First-principles data

monoclinic Bi$_{2}$In$_{4}$S$_{9}$ (001) contacted by full-Heusler Co$_{2}$FeAl (110) by r2SCAN+rVV10 with HSE06 band edges (remark: this method failed a lab check: a barrier's change between two metals on one substrate) => electron barrier 0.36 eV
InAlAs$_{2}$ (001) contacted by zirconium monogermanide by r2SCAN with HSE06 band edges (remark: this method failed its lab check) => electron barrier 0.47 eV, hole barrier 0.89 eV